First-principles data

| Formula | Symmetry | Method | Magnetic moment per atom [Bohr magnetons per atom] |
|---|---|---|---|
| CsNaO | R-3m | r2SCAN+rVV10 | 0.00 |
| tetragonal CsHF2 | #140 | GGA-PBE | 0.00 |
| SrAu2Ga2 | P4/nmm | r²SCAN | 0.00 |
| As1 B1 O3 | #146 | GGA-PBE | 0.00 |
| Cr1 H4 Ti1 | #123 | r²SCAN | 0.44 |
| AcAlCl6 | R3 | r2SCAN+rVV10 | 0.00 |
| C4 N4 Se1 | #63 | r2SCAN+rVV10 | 0.00 |
| Cl4 Co1 Rb1 | #15 | r2SCAN+U+rVV10 | 0.33 |
| Fe6 Sc2 Zr1 | #141 | r²SCAN | 1.15 |
| Co2 Fe1 Si2 | #12 | r²SCAN | 0.80 |
| elpasolite Cs2NaLuCl6 | #225 | r2SCAN+rVV10 | 0.00 |
| Ca3 O5 Si1 | #148 | r²SCAN | 0.00 |
| LuAuTe2 | C2/m | r2SCAN+rVV10 | 0.00 |
| Cs1 Rb1 Te1 | #62 | r2SCAN+rVV10 | 0.00 |
| E-phase TiNiSi | - | GGA-PBEsol | 0.00 |
| KNaS | P-43m | HSEsol | 0.00 |